DFT results

compound	space group	system	functional	remark	result
Cr2TaNbC4	R-3m	-	hybrid DFT (HSE06)	doubtful: it includes the strain energy of another functional's geometry	energy of formation -0.26 eV per atom
AsP5	Cm	-	sX-LDA	doubtful	mean electron mass 0.25 electron masses
trigonal PbZnTe2	P3m1	-	rVV10	-	elastic constant C44 5.98 GPa; Poisson's ratio (Hill average) 0.318
monoclinic ScHf2Mn9	C2/m	neutral oxygen interstitial, 36-atom host supercell, chemical potentials taken from the elemental phases	DFT (PBEsol)	doubtful: it relaxed to a cell whose proportions differ from the given one's by over 8%	defect formation energy -1.12 eV
tetragonal SrAgO2	P4/mmm	nitrogen on the oxygen site, 1-in-16 replacement	optB88-vdW	-	density of states within about 0.4 eV of the Fermi level 0.301 states/eV per atom
hexagonal URuSb	P-62m	-	DFT (PBEsol)	-	density of states within about 0.4 eV of the Fermi level 1.917 states/eV per atom; spin polarisation near the Fermi level 71.37 %; largest spin moment on one atom 1.861 μB
rhombohedral CaZn	R-3m	lithium on the zinc site, 1-in-14 replacement	hybrid DFT (HSE06)	-	density of states within about 0.4 eV of the Fermi level 0.637 states/eV per atom
monoclinic Ca3Hg2As4	C2/m	-	DFT-LDA	doubtful: it includes the strain energy of another functional's geometry	energy of formation -0.78 eV per atom
MgRh3In2	P-3m1	(10-10) surface, 7.7 Å film	DFT (PBEsol)	-	surface energy 2.00 J/m²
tetragonal AgCu5P	P4/mmm	neutral silver monovacancy, 28-site supercell	DFT (r2SCAN)	-	mean outward shift of the defect site's first shell of neighbours -0.080 Å; largest shift of a host atom 0.110 Å
Au5Cu3Sn8	P3m1	-	rev-vdW-DF2	-	density of states within about 0.4 eV of the Fermi level 0.346 states/eV per atom
Hf3Zr2S4Se6	-	two-dimensional crystal	DFT (r2SCAN)	-	ionization potential 6.15 eV